First-principles data

[r2SCAN] Mg2MnNpO8 (Cmmm): total magnetic moment per atom = 0.17 μB per atom
[HSE06] Ba6Y3Cu6Co3O22 (P2/m): calculated single-spin-channel band gap = 2.08 eV
[r2SCAN] WCr2Rh9 (R3m): DOS at the Fermi level = 0.87 per eV per atom
[r2SCAN+rVV10] α-BiBr: Pugh's ductility index (B/G) = 2.01, P-wave velocity VP = 2.12 km s⁻¹, transverse wave speed cT = 1.16 km s⁻¹, vm = 1.29 km s⁻¹, Debye temperature = 118 K, κph,min = 0.23 W/m·K
[r2SCAN] Ti2Au (I4/mmm): elastic tensor component C11 = 231 GPa, elastic tensor component C12 = 73.3 GPa, elastic tensor component C13 = 134 GPa, elastic tensor component C33 = 176 GPa, elastic tensor component C44 = 101 GPa, elastic tensor component C66 = 48.5 GPa
[r2SCAN] Sc5Pd9Si7 (P-6): bare conduction-electron plasma energy Ep = 1.36 eV, lowest unscreened intraband plasma energy over electric-field directions = 1.24 eV, lowest plasmon energy = 17.23 eV, solar absorptance of an opaque sample = 45 %, VLT (10 nm film) = 24 %, width of the hyperbolic frequency range = 0.00 eV
[r2SCAN] Hf2Pd3Cu3 (R32): magnitude of the Pd quadrupole coupling constant = 81.0 MHz, max. NQR freq. (Pd) = 23.3 MHz, Cu-site Vzz = -5.00 ×10²¹ V/m², ηQ(Cu) = 0.06, magnitude of the Cu quadrupole coupling constant = 26.6 MHz, max. NQR freq. (Cu) = 13.3 MHz
[r2SCAN] Y3NS2 (P-3m1): absorptive part of the interband relative permittivity at 0.5 eV = 69, absorptive part of the interband relative permittivity at 0.75 eV = 24, absorptive part of the interband relative permittivity at 1 eV = 7.8, absorptive part of the interband relative permittivity at 1.25 eV = 3.7, absorptive part of the interband relative permittivity at 1.5 eV = 2.0, absorptive part of the interband relative permittivity at 2 eV = 1.4